First-principles data

CoSi-on-CoSi(100) thermal ALD (Co/Si-terminated starting surface, Co2(CO)8 pulse then SiH3CH3 pulse) (doses: 10 Pa for 2 s then 100 Pa for 10 s, with 5 s purges) was studied in a mean-field microkinetic model on r2SCAN+rVV10//rev-vdW-DF2 (worse than guessing on published processes) (remark: this model missed its lab check; growth from the precursor alone may be false; the model has no sink for the precursor's carbon, so any that stays limits growth; saturation is unsure, as dense layers rebuild the surface; the slab's lower magnetic state isn't used; unlimited, CVD-like growth from an endless supply of gas, off the film's composition, with solid C favoured), where its net Co growth per cycle (200 °C) equals 2.4 atoms/nm², its net Si growth per cycle (200 °C) equals 4.8 atoms/nm², its net Co growth per cycle (300 °C) equals 1100 atoms/nm², its net Si growth per cycle (300 °C) equals 2300 atoms/nm², its net Co growth per cycle (400 °C) equals 160000 atoms/nm² and its net Si growth per cycle (400 °C) equals 310000 atoms/nm². Within a mean-field microkinetic model on r2SCAN+rVV10//rev-vdW-DF2 (worse than guessing on published processes), thermal ALD of CoSi2 on Si-terminated CoSi2(111) using Co(iPr-amd)2 followed by SiH2I2 (doses: 10 Pa for 2 s then 100 Pa for 10 s, with 5 s purges, iPr-amd: N,N'-diisopropylacetamidinate) (remark: this model missed its lab check; growth from the precursor alone may be false; the precursor already loosens a ligand as it lands; the model has no sink for the precursor's carbon, so any that stays limits growth; the precursor may be bound too weakly, as this method favours another spin; saturation is unsure, as dense layers rebuild the surface; no growth of CoSi2, with solid C favoured; that may be false, as this functional puts deposition too far uphill; not yet steady) is found to have a net Co growth per cycle (100 °C) of 0.00 atoms/nm², a net Si growth per cycle (100 °C) of 0.00 atoms/nm², a net Co growth per cycle (300 °C) of 0.0065 atoms/nm² and a net Si growth per cycle (300 °C) of 0.016 atoms/nm².